Simulation summary

According to r2SCAN+rVV10, AlN constrained to the flat-layered hexagonal structure with B (25% of total cations) progressively filling consecutive cation layers stacked along [0001] (Al36B12N48 periodic cell, no epitaxial constraint, relaxed lattice) has a mean Bader charge of B of 2.21 e, a mean Bader charge of Al of 2.52 e and a mean Bader charge of N of -2.44 e.
According to r2SCAN, am-Ti38B25N37 (NM calculation) (remark: a learned potential made the glass) has a mean Bader charge of B of 0.27 e, a mean Bader charge of N of -1.88 e and a mean Bader charge of Ti of 1.70 e.
At the r2SCAN+rVV10 level, P42/nmc tetragonal ZrO2, B on 6.25% of cation sites, compensating O vacancies on 1.56% of O sites (no applied stress, one SQS realization with cell contents Zr30B2O63) (remark: the tetragonal cell is distorted, and is tetragonal only on average) shows a mean Bader charge of B of 2.43 e, a mean Bader charge of Zr of 2.69 e and a mean Bader charge of O of -1.36 e.